Computed values

PBEsol ΔSCF on r2SCAN+rVV10 geometries run on uncovered (111) face of aluminum, surface Al atom (bonded to 7 Al, and to Cl and Hf of the adsorbate; 0.3 Å above the adsorbate-free surface's top heavy atom) beside intact adsorbed HfCl4, at a coverage of 0.91/nm² (remark: its lab check passed, but had no case like this) finished: core-level Al 2p3/2 binding energy (from the Fermi level, calibrated to one measured line) = 73.12 eV, core-level Al 2p3/2 binding-energy shift (relative to the substrate's own line) = 0.48 eV
PBEsol ΔSCF on r2SCAN+rVV10 geometries run on hydroxyl-terminated α-Al2O3(0001) at a bridging OH coverage of 15.3 nm⁻², surface Al atom (bonded to 5 O, and to F of the adsorbate; 1.3 Å below the adsorbate-free surface's top heavy atom) beside reacted PF5 (split into F4HOP (with OH from the slab, with no bond to the surface) and F (on Al)), at a coverage of 0.73/nm² (remark: its lab check passed, but had no case like this; its calibration, in a metal, may not carry over; other products may be lower) finished: core-level Al 2p3/2 binding energy (from the vacuum level of the adsorbate-free surface, calibrated to one measured line) = 77.79 eV
RPBE ΔSCF on r2SCAN+rVV10 geometries run on gaseous chlorodiethylaluminium (AlEt2Cl), Al atom (bonded to 2 C and Cl), one molecule in free space (remark: its lab check passed, but lacked some of these elements; its calibration, in a metal, may not carry over) finished: core-level Al 2p3/2 binding energy (from the vacuum level, calibrated to one measured line) = 79.99 eV
PBEsol ΔSCF on r2SCAN+rVV10 geometries run on bare, unpassivated (10-10) AlN, surface Al atom (bonded to 3 N, and to Cl of the adsorbate; level with the adsorbate-free surface's top heavy atom) beside reacted SiH2Cl2 (split into ClH2Si (on Al and N) and Cl (on Al)), at a coverage of 1.08/nm² (remark: its lab check passed, but had no case like this; its calibration, in a metal, may not carry over; other products may be lower) finished: core-level Al 2p3/2 binding energy (from the vacuum level of the adsorbate-free surface, calibrated to one measured line) = 78.65 eV
PBEsol ΔSCF on r2SCAN+rVV10 geometries run on bare, unpassivated (110) NiAl, surface Al atom (bonded to 6 Ni and 4 Al, and to C of the adsorbate; 0.1 Å above the adsorbate-free surface's top heavy atom; one of 2 alike) beside intact adsorbed thiophene, at a coverage of 1.08/nm² (remark: its lab check passed, but had no case like this; its calibration, in a metal, may not carry over) finished: core-level Al 2p3/2 binding energy (from the Fermi level, calibrated to one measured line) = 72.52 eV
HSE06 ΔSCF on r2SCAN+rVV10 geometries run on α-cristobalite SiO2(101) with OSiMe3 and OH coverages of 2.4 and 2.4 nm⁻², Al atom (bonded to 3 C, and to O of the surface) of intact adsorbed AlMe3, at a coverage of 0.61/nm² (remark: its lab check passed, but had no case like this; one of several forms of this termination; its calibration, in a metal, may not carry over) finished: core-level Al 2p3/2 binding energy (from the vacuum level of the adsorbate-free surface, calibrated to one measured line) = 77.16 eV
RPBE ΔSCF on r2SCAN+rVV10 geometries run on bare TiN(100), Al atom (bonded to 3 C, and to N of the surface) of intact adsorbed AlEt3, coverage 0.86 per nm² (remark: its lab check passed, but had no case like this; its calibration, in a metal, may not carry over; the hole is probably overscreened in this small cell) finished: core-level Al 2p3/2 binding energy (from the Fermi level, calibrated to one measured line) = 73.36 eV
PBEsol ΔSCF on r2SCAN+rVV10 geometries run on bare RuAl(110), surface Al atom (bonded to 6 Ru and 3 Al, and to Cl of the adsorbate; level with the adsorbate-free surface's top heavy atom) beside reacted AlCl3 (split into AlCl2 (on Ru) and Cl (on Al and Ru)), coverage 1.00 per nm² (remark: its lab check passed, but had no case like this; its calibration, in a metal, may not carry over; other products may be lower) finished: core-level Al 2p3/2 binding energy (from the Fermi level, calibrated to one measured line) = 72.49 eV
r2SCAN ΔSCF on r2SCAN+rVV10 geometries run on uncovered (110) face of tantalum, Al atom (bonded to 4 Ta of the surface) of reacted AlCl3 (split into Al (on Ta) and 3 × Cl (on Ta)), at a coverage of 0.81/nm² (remark: its lab check passed, but had no case like this; its calibration, in a metal, may not carry over; other products may be lower) finished: core-level Al 2p3/2 binding energy (from the Fermi level, calibrated to one measured line) = 71.65 eV
HSE06 ΔSCF on r2SCAN+rVV10 geometries run on dimerized (100) surface of Si0.5Ge0.5 with (2×1) periodicity and one hydrogen atom adsorbed on each dimer atom, Al atom (in C2H6Al; bonded to 2 C, and to Ge of the surface) of reacted AlMe3 (split into C2H6Al (on Ge) and CH3 (on Si)), at a coverage of 0.82/nm² (remark: its lab check passed, but had no case like this; one random arrangement of the alloy; its calibration, in a metal, may not carry over; other products may be lower) finished: core-level Al 2p3/2 binding energy (from the vacuum level of the adsorbate-free surface, calibrated to one measured line) = 77.60 eV
PBEsol ΔSCF on r2SCAN+rVV10 geometries run on clean (-111)-oriented monoclinic HfO2 surface, Al atom (bonded to 3 C, and to O of the surface) of intact adsorbed AlEt3, at a coverage of 0.76/nm² (remark: its lab check passed, but had no case like this; its calibration, in a metal, may not carry over) finished: core-level Al 2p3/2 binding energy (from the vacuum level of the adsorbate-free surface, calibrated to one measured line) = 77.30 eV
r2SCAN ΔSCF on r2SCAN+rVV10 geometries run on uncovered (111) face of copper, Al atom (bonded to 3 Br, and to 3 Cu of the surface) of intact adsorbed AlBr3, at a coverage of 1.14/nm² (remark: its lab check passed, but had no case like this; its calibration, in a metal, may not carry over) finished: core-level Al 2p3/2 binding energy (from the Fermi level, calibrated to one measured line) = 73.96 eV
RPBE ΔSCF on r2SCAN+rVV10 geometries run on Mo(110) with one threefold-site O atom per two top-layer Mo atoms (2×1 periodicity), Al atom (in AlCl2; bonded to 2 Cl, and to 2 O of the surface) of reacted AlCl3 (split into AlCl2 (on O) and Cl (on Mo)), at a coverage of 0.89/nm² (remark: its lab check passed, but had no case like this; its calibration, in a metal, may not carry over; other products may be lower) finished: core-level Al 2p3/2 binding energy (from the Fermi level, calibrated to one measured line) = 74.62 eV
RPBE ΔSCF on r2SCAN+rVV10 geometries run on gaseous hydridodimethylaluminium (AlHMe2), Al atom (bonded to H and 2 C), one molecule in free space (remark: its lab check passed, but lacked some of these elements; its calibration, in a metal, may not carry over) finished: core-level Al 2p3/2 binding energy (from the vacuum level, calibrated to one measured line) = 79.75 eV
r2SCAN ΔSCF on r2SCAN+rVV10 geometries run on clean (-111)-oriented monoclinic ZrO2 surface, Al atom (in AlCl2; bonded to 2 Cl, and to 2 O of the surface) of reacted AlCl3 (split into AlCl2 (on O and Zr) and Cl (on Zr)), at a coverage of 0.75/nm² (remark: its lab check passed, but had no case like this; its calibration, in a metal, may not carry over; other products may be lower) finished: core-level Al 2p3/2 binding energy (from the vacuum level of the adsorbate-free surface, calibrated to one measured line) = 79.43 eV